{"formula": "[Zn(HSO4)(H2O)5]⁺ in aqueous solution", "case": "octahedral, singlet, ligand bound by 1 sulfuryl O, protonated at sulfuryl O; ligand, in any protonation state: sulfate", "xc": "B3LYP-D4/C-PCM with no outer waters", "harmonic frequency of the highest-energy normal mode [cm^-1]": 3824}
{"formula": "Ge(110):H (1 H per top Ge)", "case": "etch step (*Ge)(*GeH)GeF2 + F2(g) → (*Ge)GeF3 + *GeHF (F2 breaking the Ge-Ge chain bond; once the site has reacted with 1 HF), 1.36 nm² cell", "xc": "r2SCAN+rVV10", "remark": "this method missed its lab check on barriers; a lower path may exist; no saddle was found", "Ea from the start of the path [eV]": 0.00}
{"formula": "CuAl2", "sg": "I4/mcm", "case": "free-standing 1.35 nm diameter [110] nanowire, 84 atoms per repeat, as Al56Cu28, 300 K, current along the wire", "xc": "PBEsol on rescaled r2SCAN geometries", "remark": "not checked against measurements; the k-mesh may miscount a channel", "ballistic-limit conductance (chemical potential shift Δμ = -0.2 eV) [G₀]": 6.69, "ballistic-limit conductance (chemical potential shift Δμ = -0.1 eV) [G₀]": 6.79, "ballistic-limit conductance (chemical potential shift Δμ = +0.1 eV) [G₀]": 9.36, "ballistic-limit conductance (chemical potential shift Δμ = +0.2 eV) [G₀]": 7.35}
{"formula": "the aqueous cleavage of the Si-O bond of Si(OSiH3)F2-OSiH3 (a cluster model of SiO2) by water (helped by NH3)", "case": "3 further explicit waters, etchant at 1 mol/L, associative path", "xc": "ωB97M-V/C-PCM//B3LYP-D4", "remark": "this method missed its lab check", "G(reactant complex) − G(separated reactants) at 25 °C [kJ mol⁻¹]": 32.9, "free energy of TS1 (Si–O formation with H transfer) relative to the isolated reactants at 25 °C [kJ mol⁻¹]": 44.1, "free energy of the adduct intermediate relative to the isolated reactants at 25 °C [kJ mol⁻¹]": -8.5, "Gibbs free energy change ΔG on going from the separated reactants to the second TS (Si–O scission) at 25 °C [kJ mol⁻¹]": 50.1, "Gibbs energy ΔG of the post-reactive complex relative to the reactants at infinite separation (25 °C) [kJ mol⁻¹]": -4.1}
{"formula": "beta-gallium sesquioxide", "sg": "C2/m", "case": "interstitial O paired with interstitial O (O_i–O_i), charge +1, spin 1/2, about C1 symmetry, nucleus: Ga with 4 O at 1.79 to 2.03 Å, 2.41 Å from the atom with the most spin", "xc": "DD-PBE0 on HSE06 geometries", "remark": "this charge is never the stable one", "CQ(⁶⁹Ga) [MHz]": 72.9, "N↑ − N↓ in the atom's Voronoi cell [electrons]": -0.002}
{"formula": "GeAsSe", "sg": "Pnna", "case": "interstitial Al, with the pure elements as reservoirs", "xc": "r2SCAN+rVV10 with HSE06 band edges", "remark": "a lower state may be missing; not checked against measurements", "defect formation enthalpy with the Fermi energy at midgap [eV]": 1.45, "energetically most favorable charge state, Fermi level halfway between VBM and CBM [e]": 1}
{"formula": "amorphous InGaZnO4 (cooled at 270 K/ps)", "case": "O atom (neighbours Ga at 1.82 Å (which has 3 O), Ga at 1.82 Å (5 O), In at 2.54 Å (6 O); 2.67 Å from the defect) at an O vacancy holding one H (charge -1; as H on metal; the missing O was bonded to 1 In and 2 Ga; nearest metals Ga at 1.7 Å, Ga at 1.8 Å, In at 2.5 Å, Ga at 3.4 Å and Zn at 3.4 Å)", "xc": "LAK ΔSCF on r2SCAN geometries", "remark": "not checked against measurements; a learned potential made the glass; metals trap two of the electrons, and in HSE06 such forms are almost never as stable as charge +1; includes a lasting rearrangement of the glass; without the cell's charged background, about 0.2 eV higher per unit of positive charge", "core-electron binding energy shift ΔCEBE of O 1s from the O mean in the defect-free film [eV]": -0.22}
{"formula": "bare GaAs(110)", "case": "band of the Hf-Cl stretch of Cl bonded to Hf (the lower in wavenumber of 2 such; 2 modes per cell) at the reacting site after the step HfCl4 → HfCl3* + Cl*, 1.4 nm² cell", "xc": "r2SCAN+rVV10", "remark": "the product may have lower forms", "average length of the stretching bonds [angstrom]": 2.325, "interatomic force constant along the bond axis, from the Cartesian Hessian [eV/Å²]": 14.0}